Simulation summary

HSE06 hybrid DFT predicts that the Ti-O pair (Ti_Hf–O_i) in monoclinic hafnia (charge -1, spin 1/2, about C1 symmetry, nucleus: Hf with 8 O at 2.05 to 2.33 Å, 2.12 Å from the atom with the most spin) (remark: this charge is never the stable one; the isotropic part lacks core polarization) has an isotropic component of the ¹⁷⁷Hf hyperfine tensor of -26.4 MHz and a ¹⁷⁷Hf dipolar HFC A_dip (A∥ = A_iso + 2A_dip) of -0.60 MHz.

r2SCAN on HSE06 geometries gives the C-W pair (C_O–W_Hf) in ordered Hf0.5Zr0.5O2 [Pc, no. 7] (polar orthorhombic phase, Hf and Zr in alternate (001) planes, charge -1, spin 1/2, on the O site with 1 Hf and 2 Zr at a mean 2.11 Å, about C1 symmetry, nucleus: Hf with 7 O at 2.03 to 2.28 Å, 3.75 Å from the atom with the most spin) (remark: hardly checked against measurements for such a metal; the isotropic part lacks core polarization) an isotropic component of the ¹⁷⁷Hf hyperfine tensor of 2.07 MHz and a ¹⁷⁷Hf dipolar HFC A_dip (A∥ = A_iso + 2A_dip) of 0.35 MHz.